Calculated properties

- amorphous InGaZnO4 quenched at 270 K/ps, O atom (bonded to 1 In, 1 Ga and 1 Zn; 2.48 Å from the defect) at an O vacancy holding one H (charge -1; as H on metal; the missing O was bonded to 2 In and 2 Ga; nearest metals Ga at 2.1 Å, In at 2.4 Å, Ga at 2.4 Å, In at 2.8 Å and In at 3.2 Å): HSE06 on r2SCAN geometries (remark: such values missed their lab check; a learned potential made the glass; it may ionize in a larger cell; metals trap two of the electrons, and in HSE06 such forms are almost never as stable as charge +1; includes a lasting rearrangement of the glass) ¹⁷O QCC (C_Q) 5.17 MHz